First-principles data

Q: What does DFT-PBEsol give for hexagonal LaIrSn (P-62m, No. 189)?
A: The V/N is 22.4 Å3/atom.

Task: estimate the BEEF-vdW result for a neutral Ca vacancy in Ca2Ir3Si (R-3m) (24-atom cell).
Answer: electronic density of states near the Fermi level (within about 0.4 eV) 0.775 states/eV per atom